Calculated properties

[rev-vdW-DF2] Zr2Si4C5Ge (P3m1, no. 156): density ρ = 4.483 g cm⁻³, average nearest-neighbor distance = 1.995 Å, a = 3.166 Å, c-axis length = 18.24 Å, first-shell ⟨d⟩ at the Zr site = 2.151 Å
[PBEsol] Cd4SSe2Te (P3m1, no. 156), (0001) in-plane biaxial strain of -2%: volume per atom = 28.1 Å³ per atom